Simulation summary

formula, symmetry, method, mass density [g/cc], avg. NN distance rNN [angstrom], a-axis lattice constant [angstrom], cell length c [angstrom], Na–neighbour distance averaged over the 8 closest atoms [angstrom]
CsNa3, P4/mmm, PBEsol, 1.651, 3.814, 4.576, 9.698, 3.872